Computed values

Crystal, Case, Theory, Remark, Result
Si on C's site near the interface of SiO2 on the polar faces of 4H-SiC (model 3), "5.8 Å into the 4H-SiC from interface 2, the C face, (000-1), of 4H-SiC against SiO2, at a site bonded to 4 Si", DFT-HSE06, one site in one model; one charge is only metastable; this method missed its lab check, transition level above valence band of 4H-SiC (+2/+1) -0.24 eV; transition level below conduction band of 4H-SiC (+2/+1) 3.38 eV; transition level above valence band of amorphous SiO2 (+2/+1) 2.48 eV; transition level below conduction band of amorphous SiO2 (+2/+1) 4.99 eV
Si on C's site near the interface of Al2O3 on 4H-SiC(0001), "5.8 Å into the 4H-SiC from interface 2, the C face, (000-1), of 4H-SiC against Al2O3, at a site bonded to 4 Si", DFT-HSE06, one site in one model; one charge is only metastable; this method missed its lab check, transition level above valence band of 4H-SiC (+2/+1) -0.24 eV; transition level below conduction band of 4H-SiC (+2/+1) 3.37 eV; transition level above valence band of amorphous Al2O3 (+2/+1) 2.33 eV; transition level below conduction band of amorphous Al2O3 (+2/+1) 3.11 eV